orthorhombic FeCu2RbO3 in #62 by PBE+U => largest local magnetic moment (spin contribution) 3.650 μB
rhombohedral Ge3Si2 in #166 by r2SCAN => computed band-gap energy 0.58 eV; vs measured: Si0.4Ge0.6 (alloy, amorphous): optical gap = 1.53 eV (film, hydrogenated (about 10 at.% H), E04 gap (absorption 10^4 cm-1), photothermal deflection spectroscopy)
CdSnTe2, nanosheet by rSCAN (remark: doubtful) => valence band maximum below the vacuum level 5.30 eV
BaSrTi2O6 in Fm-3m, -1.5% biaxial strain in the (001) plane by WC => volume 12.0 Å³ per atom